Crystal & System & Functional & Remark & Result \\
\hline
cubic zinc telluride & vacancy–vacancy complex (V(Zn)–V(Zn)), in its lowest form at each charge & HSE06 & the pair may not be bound; not checked against measurements & ε(-3/-4) − E_VBM at ΔV/V = -1.5% (hydrostatic) 1.745 eV; ε(-3/-4) − E_VBM at ΔV/V = +1.5% (hydrostatic) 1.727 eV; ε(-3/-4) − E_VBM at -2% (001) biaxial strain, lowest-energy orientation 1.715 eV; ε(-3/-4) − E_VBM at +2% (001) biaxial strain, lowest-energy orientation 1.633 eV; ε(-3/-4) − E_VBM for the lowest-energy orientation under [110] uniaxial stress at -1% strain 1.713 eV; ε(-3/-4) − E_VBM for the lowest-energy orientation under [110] uniaxial stress at +1% strain 1.719 eV \\
sapphire (aluminium oxide) & Zn–Zr complex (Zn(Al)–Zr(Al)), in its lowest form at each charge & HSE06 & the supercell may bias an open shell's anisotropy; its two charges lie on unlike sites or axes; not checked against measurements & ε(0/-1) − E_VBM at ΔV/V = -1.5% (hydrostatic) 6.686 eV; ε(0/-1) − E_VBM at ΔV/V = +1.5% (hydrostatic) 6.590 eV; thermodynamic transition level ε(0/-1) relative to the valence band maximum under -2% biaxial strain in the (001) plane 6.602 eV; thermodynamic transition level ε(0/-1) relative to the valence band maximum under +2% biaxial strain in the (001) plane 6.415 eV; ε(0/-1) − E_VBM for the lowest-energy orientation under [100] uniaxial stress at -1% strain 6.618 eV; ε(0/-1) − E_VBM for the lowest-energy orientation under [100] uniaxial stress at +1% strain 6.576 eV \\